DFT results

Formula & Symmetry & Case & Theory & Defect formation energy [eV] \\
\hline
InBAl$_{2}$Sb$_{4}$ & #25 & V$_\text{Sb}^{×}$ (next to 2 Al and 2 B), 32-atom supercell, referenced to the pure elements & MACE-MPA-0 (machine-learned potential) & 2.02 \\